Simulation summary

With HSE06 hybrid DFT, we obtain for H(i) in 3C-SiC (total spin moment of 1 μB in the 0 charge state and 0 μB in the -1 charge state, with a metastable structure in the 0 charge state) (remark: one charge is never the lowest (negative U)) a transition level above valence band (0/-1) of 1.03 eV and a transition level below conduction band (0/-1) of 1.19 eV.
With DD-RSH-CAM, we obtain for Nb(In) in In3AlAs4 [P-43m] (chemically ordered alloy) (remark: spin-orbit coupling matters here, and is left out; less sure for a partly filled d or f shell; a charge may not be stable) a transition level above valence band (+2/+1) of 0.02 eV and a transition level below conduction band (+2/+1) of 1.13 eV.
Calculations on Ni on Zn's site in Zn2SnO4 [P4122] (on the 4a site with 6 O neighbours at a mean 2.13 Å) with HSE06 hybrid DFT (remark: less sure for a partly filled d or f shell; the host's gap may be too narrow; this method missed its lab check) yield a transition level above valence band (+2/+1) of 0.42 eV, a transition level below conduction band (+2/+1) of 2.89 eV, a transition level above valence band (+1/0) of 0.97 eV and a transition level below conduction band (+1/0) of 2.34 eV.
With DD-RSH-CAM, we obtain for Mn(i) in MgZn7Se8 [F-43m] (chemically ordered alloy) (remark: a lower state may be missing; less sure for a partly filled d or f shell; this method missed its lab check) a transition level above valence band (+2/+1) of 2.82 eV and a transition level below conduction band (+2/+1) of 0.38 eV.